Computed values

| crystal | case | functional | remark | result |
|---|---|---|---|---|
| wurtzite AlN co-doped with Zn (16.7% of cation sites) and Hf (16.7% of cation sites) | (0001) layer, -3% biaxial strain, one quasi-random Al32Zn8Hf8N48 structure, lowest polarization-inversion path found with no constraint on the path, 48 formula units | LDA | not checked against measurements | switching barrier 71.6 meV per formula unit |
| reactant complex of the gas-phase oxidative addition Ru(cod)(CO)2 + CH3CH2I → Ru(C2H5)(cod)I(CO)2 | singlet; cod: 1,5-cyclooctadiene | ωB97X-D3(BJ) | - | entropy at 298 K and 1 bar relative to the separated reactants -183.3 J/(mol K); total Hirshfeld charge on the first reactant's atoms -0.20 e |